We ran r2SCAN on ordered Sr0.75Ca0.25SnO3 (Pm) and found that its longitudinal e_max is 0.17 C m⁻², its maximum longitudinal piezoelectric coefficient d_33* is 1.1 pC/N, its maximum piezoelectric strain constant in shear is 2.0 pC/N, its hydrostatic charge coefficient d_h (absolute value) is 0.1 pC/N, its maximum longitudinal piezoelectric voltage coefficient g_33* is 8.2 mV m/N and its largest squared thickness coupling factor is 0.1 %.

We ran HSE06+SOC on free holes in Y2CaTe4 (P2/m) and found that its Seebeck coefficient at 600 K and a carrier concentration of 1e+18 cm⁻³ is 501 μV/K, its Seebeck coefficient at 600 K and a carrier concentration of 1e+19 cm⁻³ is 310 μV/K, its Seebeck coefficient at 600 K and a carrier concentration of 1e+20 cm⁻³ is 154 μV/K and its Seebeck coefficient at 600 K and a carrier concentration of 1e+21 cm⁻³ is 46 μV/K.

We ran r²SCAN+rVV10 on TcBr3 (Pmmn) and found that its energy above hull (E_hull) is 31 meV per atom, its E_coh is 3.27 eV atom⁻¹ and its ρ_calc is 5.14 g/cm³.

We ran r2SCAN on RuPtBaO6 (P312) (T/K = 600) and found that its median mean free path Λ of thermal energy carriers is 6.8 nm, its median group velocity of heat-carrying phonons is 2.4 km/s and its τ_median of heat-conducting phonons is 3.3 ps.

When NaAlO2 (Pna21) (at 600 K) is calculated with r2SCAN, the phononic part of the thermal conductivity for heat flow along the crystallographic a axis is 4.0 W/m-K, the lattice thermal conductivity along the b axis is 5.3 W/m-K and the κ_L,c is 4.4 W/m-K.

We ran r2SCAN on LiInSiO4 (Pnma) and found that its vibrational free energy at 50 K is 80 meV per atom, its vibrational free energy at 100 K is 79 meV per atom, its vibrational free energy at 200 K is 72 meV per atom, its vibrational free energy at 298 K is 58 meV per atom, its vibrational free energy at 600 K is -17 meV per atom and its vibrational free energy at 1000 K is -171 meV per atom.

When CaBa2Si4B2O14 (I-42m) is calculated with r2SCAN (remark: signs depend on the cell's orientation), the piezoelectric stress coefficient e14 is -0.20 C m⁻² and the piezoelectric stress coefficient e36 is -0.20 C m⁻².

We ran r²SCAN+rVV10 and r²SCAN on Ga2S3 (Cm) and found that its Fröhlich α (electrons) is 0.965, its electron polaron binding energy is 33 meV, its polaron effective mass m*_p (electron) is 0.41 m_e, its Fröhlich α (holes) is 2.24, its hole polaron stabilization energy is 80 meV and its mean energy of the longitudinal polar phonons is 33 meV.

When Ga8CoY2 (P4/mmm) is calculated with r2SCAN, the median phonon energy weighted by contribution to the resistivity at 77 K is 11 meV.

When CuInTe2 (I-42d) is calculated with r²SCAN+rVV10, the specific heat capacity at constant volume c_V (T = 298 K) is 0.223 J/g·K.

We ran HSE06 on AlInF6 (P-31c) and found that its optical permittivity ε_opt is 2.10, its index of refraction is 1.45, its optical birefringence is 0.013, its optical reflectivity at photon energies below E_g is 0.033 and its electronic contribution to the polarizability is 6.13 Å³ per formula unit.

When InCuSiSe4 (I-4) (T/K = 300) is calculated with r²SCAN+rVV10, the lattice contribution to the thermal conductivity along a within one grain of size 100 nm is 2.1 W/m-K, the b-axis κ_ph within one 100 nm crystallite is 2.1 W/m-K and the c-axis lattice thermal conductivity of a single 100 nm grain is 3.1 W/m-K.

When TeO2 (Pmc21) is calculated with r²SCAN+rVV10, the relative change in cell parameter a (%) for a relative volume change of 1% is 0.11, the relative change in lattice constant b (%) for a volume expansion of 1% is 0.43 and the percentage lattice strain Δc/c at 1% volume dilatation is 0.47.

When NbYBa2O6 (I4/m) is calculated with r2SCAN, the frequency of the most intense Raman mode is 795 1/cm, the percentage share of the strongest Raman line in the spectrum's area is 25, the Raman scattering efficiency of the most intense mode is 74 ×10⁻⁹ per cm per sr, the Raman efficiency (total) is 300 ×10⁻⁹ per cm per sr and the directionally averaged high-frequency permittivity is 4.44.

We ran r²SCAN+rVV10 on Sb3O2F5 (P2/c) and found that its dν/dP of the highest-wavenumber mode is 5.6 cm-1/GPa, its Grüneisen parameter of the highest-frequency mode is 0.18, its minimum of −∂ln ω_i/∂ln V over modes with ω_i ≥ 50 cm-1 is -0.63 and its bulk modulus B is 23 GPa.

We ran r2SCAN on sodalite-type Mg4P6N12S and found that its Fröhlich α (electrons) is 1.18, its electron polaron binding energy is 115 meV, its polaron effective mass m*_p (electron) is 0.61 m_e and its mean energy of the longitudinal polar phonons is 96 meV.

When NbSbO4 (Pna21) (at 300 K) is calculated with r2SCAN, the κ_L is 2.0 W/m-K, the lattice contribution to thermal conductivity in the isotopically pure limit is 2.0 W/m-K, the κ_lat (grain size 100 nm) is 1.8 W/m-K, the lattice thermal diffusivity is 0.86 mm²/s, the isochoric heat capacity per unit volume is 2.37 MJ/(m³ K) and the heat-capacity-weighted relative anharmonic linewidth (% of phonon frequency) is 3.5.

We ran r2SCAN on Mg2SiO4 (Cmc2_1) (remark: signs depend on the cell's orientation) and found that its r23^ion is 1.77 pm/V, its r13^ion is 1.01 pm/V, its r51^ion is 0.30 pm/V, its r42^ion is 0.22 pm/V and its r33^ion is -0.14 pm/V.

We ran r²SCAN+U on CrGaZnO4 (Imma) (T/K = 300) and found that its frequency ω at which the normalized cumulative κ_L of 100 nm grains reaches 50% is 102 1/cm and its frequency ω at which the normalized cumulative κ_L of 100 nm grains reaches 90% is 256 1/cm.

We ran r²SCAN+SOC on free holes in ordered Hg0.5Cd0.5Te (P3m1) (remark: The undoped crystal's own electrons and holes change the coefficient by 10 μV/K or more up to 10¹⁹ per cm³ at 300 K, up to 10¹⁹ at 600 K and up to 10²⁰ at 900 K, and the second set's often at heavier doping and lower temperature too. Those values, of which some even have their sign reversed, hang on the gap, and on giving electrons and holes the same relaxation time. r2SCAN usually makes a gap too narrow. HSE06 gives these bands a gap of 0.34 eV) and found that its (S²σ/τ)_max at T = 300 K is 4.0 ×10¹⁰ W/(m K² s), its (S²σ/τ)_max at T = 600 K is 12 ×10¹⁰ W/(m K² s) and its (S²σ/τ)_max at T = 900 K is 21 ×10¹⁰ W/(m K² s).

When BaSi4O9 (P-6c2) (T/K = 300) is calculated with r2SCAN, the 50% quantile of the κ_L-weighted phonon frequency distribution is 124 1/cm and the 90% quantile of the κ_L-weighted phonon frequency distribution is 385 1/cm.

We ran r²SCAN+U on MnSrBaO4 (I4mm) (T/K = 300) and found that its phononic part of the thermal conductivity for heat flow along the crystallographic a axis is 7.9 W/m-K, its lattice thermal conductivity along the b axis is 7.9 W/m-K and its κ_L,c is 4.0 W/m-K.

When Eu2RbBr5 (I4/mcm) (T/K = 300) is calculated with r²SCAN+rVV10, the phononic part of the thermal conductivity for heat flow along the crystallographic a axis is 0.84 W/m-K, the lattice thermal conductivity along the b axis is 0.84 W/m-K and the κ_L,c is 0.35 W/m-K.

We ran HSE06+SOC on holes in LaP2 (Cc) and found that its Seebeck coefficient at 900 K and a carrier concentration of 1e+18 cm⁻³ is 436 μV/K, its Seebeck coefficient at 900 K and a carrier concentration of 1e+19 cm⁻³ is 465 μV/K, its Seebeck coefficient at 900 K and a carrier concentration of 1e+20 cm⁻³ is 276 μV/K and its Seebeck coefficient at 900 K and a carrier concentration of 1e+21 cm⁻³ is 117 μV/K.

We ran r2SCAN on Er2(C2O4)(HPO3)2·4H2O (P-1) and found that its √⟨u_a²⟩ of Er at 298 K is 0.074 Å, its root-mean-square displacement of erbium atoms along b at 298 K is 0.074 Å, its root-mean-square displacement of erbium along the c axis at 298 K is 0.091 Å, its √⟨u_a²⟩ of H at 298 K is 0.196 Å, its root-mean-square displacement of hydrogen atoms along b at 298 K is 0.203 Å and its root-mean-square displacement of hydrogen along the c axis at 298 K is 0.166 Å.

When AlGaZnSe4 (I-4) (T/K = 300) is calculated with r2SCAN, the frequency ω at which the normalized cumulative κ_L of 100 nm grains reaches 50% is 51 1/cm and the frequency ω at which the normalized cumulative κ_L of 100 nm grains reaches 90% is 105 1/cm.

We ran HSE06+SOC on free holes in La2SrO4 (Cmcm) and found that its Seebeck coefficient at 900 K and a carrier concentration of 1e+18 cm⁻³ is 821 μV/K, its Seebeck coefficient at 900 K and a carrier concentration of 1e+19 cm⁻³ is 623 μV/K, its Seebeck coefficient at 900 K and a carrier concentration of 1e+20 cm⁻³ is 424 μV/K and its Seebeck coefficient at 900 K and a carrier concentration of 1e+21 cm⁻³ is 224 μV/K.

When CaSeO4 (I4_1/a) (T/K = 300) is calculated with r2SCAN, the κ_L is 4.2 W/m-K, the lattice contribution to thermal conductivity in the isotopically pure limit is 4.3 W/m-K, the κ_lat (grain size 100 nm) is 3.5 W/m-K, the lattice thermal diffusivity is 1.7 mm²/s, the isochoric heat capacity per unit volume is 2.45 MJ/(m³ K) and the heat-capacity-weighted relative anharmonic linewidth (% of phonon frequency) is 1.7.

We ran r2SCAN on alpha-Zn3BO7P and found that its refractive index n_b (E ∥ b) is 1.741, its RI for light linearly polarised in the direction θ = 12° (from z), φ = 0° (from x) is 1.759 and its RI for light linearly polarised in the direction θ = 78° (from z), φ = 180° (from x) is 1.764.

We ran r²SCAN+rVV10 and r²SCAN on CsDyCdTe3 (Cmcm) and found that its mean energy of the longitudinal polar phonons is 16 meV.

We ran r²SCAN+rVV10 on Ba3SeS2 (P-3m1) and found that its atomic volume is 33.8 Å3/atom.

We ran r²SCAN+rVV10 on C8H12Br4 (P2_1/c) (remark: without LO-TO splitting) and found that its maximum zone-center phonon frequency (no LO-TO splitting) is 3154 1/cm.